Computed values

Formula	System	Theory	Remark	Result
free-standing (101) slab of tetragonal (P42/nmc) HfO2 with 6 cation layers	indexed on a 3.6 × 3.6 × 5.2 Å cell, 1×2 cell, bare, doped with 2 La for Hf and 1 O vacancy per 89 Å² cell, dopants in the second cation layer	one-shot HSE06 on r2SCAN+rVV10 orbitals and geometries	not checked against measurements; the doped film is only metastable; the k-mesh can miss a band edge	ionisation energy (face near the dopants) 7.79 eV; ionisation energy (far face) 7.89 eV; electron affinity (face near the dopants) 1.99 eV; electron affinity (far face) 2.09 eV; calculated band gap (counting any surface states) 5.81 eV
bare W(110) slab	Ru atom (bonded to 6 C, and to 3 W of the surface) of intact adsorbed RuCp2, areal coverage of 0.88 per square nanometer	r2SCAN ΔSCF on r2SCAN+rVV10 geometries	its lab check passed, but had no case like this; partly dissociated, with a bond stretched by over 18%; its calibration, in a metal, may not carry over; less sure for a transition metal in a compound	core-level Ru 3d5/2 binding energy (from the Fermi level, calibrated to one measured line) 279.99 eV
dissociation of adsorbed AlH3Cl into adsorbed AlH3 and Cl on the Al/Sc-terminated Al3Sc(111) surface	-	harmonic transition-state theory on RPBE//rev-vdW-DF2	-	log10 of the forward rate constant in s⁻¹ (200 °C) 8.6; log10 of the forward rate constant in s⁻¹ (300 °C) 9.2; log10 of the forward rate constant in s⁻¹ (400 °C) 9.6; log10 of the backward rate constant in s⁻¹ (300 °C, per site at unit coverages) 7.1
gaseous Ir(O)H⁻	doublet, anion of: hydridooxoiridium	ωB97X-D3(BJ)	-	zero-point energy 0.226 eV